First-principles data

Q: What does PBE give for Hf$_{2}$ZrNbS$_{8}$ in P$\bar{4}$m2, tetragonal?
A: The mean atomic volume is 20.1 Å3/atom.

Q: What does CHGNet 0.3.0 (machine-learned potential) give for lanthanum diantimonide (LaSb$_{2}$) in Cmcm, orthorhombic (remark: doubtful: it relaxed to a cell whose proportions differ from the given one's by over 8%)?
A: The mean atomic volume is 30.2 Å3/atom.

Q: What does PBE give for calcium selenate (CaSeO$_{4}$) in I4$_{1}$/a, tetragonal (on the lattice of CaMoO4)?
A: The static dielectric constant is 13.9.

Task: estimate the PBE result for CaHfH$_{6}$ in R$\bar{3}$m, rhombohedral (on the lattice of SrHfH6).
Answer: mean NN distance 2.040 Å and ⟨d$_{NN}$⟩ (Ca site, 14-fold coordination) 2.503 Å